DFT results

tantalum disilicide (TaSi2) in P6_222, Ta_Si defect; PBEsol + dilute-defect thermodynamics with r²SCAN vibrations (remark: not checked against measurements); base-10 logarithm of the equilibrium number of defects per lattice site at 400 °C in the stoichiometric compound -22.3; log10 of the equilibrium defect site fraction (per lattice site) at 400 °C, 0.2 at.% Si excess -41.6; log10 of the equilibrium defect site fraction (per lattice site) at 400 °C, 0.2 at.% Ta excess -2.7
amorphous form of InGaZnO4, In atom (bonded to 5 O; 3.80 Å from the defect) at interstitial H (charge -1; as H on metal; nearest metals Zn at 1.7 Å, Ga at 1.7 Å, Ga at 3.1 Å, In at 3.4 Å and In at 3.4 Å); LAK on r²SCAN geometries (remark: such values missed their lab check, which had only other elements; a learned potential made the glass; usually not the lowest form at this charge; includes a lasting rearrangement of the glass); ¹¹⁵In NQCC (C_Q) -151 MHz
wurtzite cadmium(II) sulfide, Sn_Cd defect; r²SCAN+rVV10 with HSE06 band edges (remark: a charge may not be stable); (+1/+2) charge transition level above the VBM 1.33 eV; (+1/+2) charge transition level below the CBM 0.90 eV; (0/+1) charge transition level above the VBM 1.52 eV; (0/+1) charge transition level below the CBM 0.71 eV
the reaction Ni(Cp)* → Ni* + (Cp)* on Al/Ni-terminated NiAl(110) precovered with 12.8 Al per nm², 0.94 nm² cell; harmonic transition-state theory on rev-vdW-DF2 (remark: this method missed its lab check on clean surfaces' barriers; the barrier may be too high, as the path starts above the reactants' lowest state; the saddle is mainly another motion than the bond's breaking); log10(kf/s⁻¹) at 200 °C 3.0; log10(kf/s⁻¹) at 300 °C 4.8; log10(kf/s⁻¹) at 400 °C 6.1
[Cu(H2P2O7)(H2O)5] dissolved in water, octahedral, doublet, ligand bound by 1 phosphoryl O, protonated at phosphoryl O ×2; ligand, in any protonation state: pyrophosphate; ωB97M-V/SMD//B3LYP-D4 with no outer waters; intrinsic atomic orbital partial charge on copper 1.45 e; sum of IAO partial charges over the atoms of the H2P2O7 ligand -1.63 e; average IAO charge per water ligand 0.04 e; IAO charge on the most positive H 0.439 e; spin population on Cu 0.79
reaction of the F⁻ anion with GeH(SiH3)F–SiH3 (model compound for SiGe) that cleaves the Ge–Si linkage in water, 3 further explicit waters, etchant at 1 mol/L, associative path; ωB97M-V/C-PCM//B3LYP-D4 (remark: this method missed its lab check; no saddle was found, so a constrained structure stands in for it); Gibbs energy of the second transition state relative to the separated reactants (Ge-O forms and Ge-Si breaks, 25 °C) 136.2 kJ/mol
oxygen-vacancy–hydrogen complex near the interface of an amorphous HfO2 film on amorphous InGa3Zn2O8, 0.7 Å into the amorphous InGa3Zn2O8 from interface 1; TASK (remark: one site in one model; the passivant doesn't stay bonded at the defect; its depth differs with its charge; the same calculation in HSE06 missed its lab check); E(+3/+1) − EV, with EV of amorphous InGa3Zn2O8 2.45 eV
wet-etch reaction in which aqueous HF2⁻ breaks the Ge-Ge bond of germanium modeled as a Ge(GeH3)F2-GeH3 cluster, 3 further explicit waters, etchant at 1 mol/L, associative path; LC-ωPBE-D3(BJ)/SMD//B3LYP-D4 (remark: this method missed its lab check; no saddle was found, so a constrained structure stands in for it); relative Gibbs energy of TS1 (Ge-F bond forming and H transfer, 25 °C, separated reactants taken as zero) 40.4 kJ mol⁻¹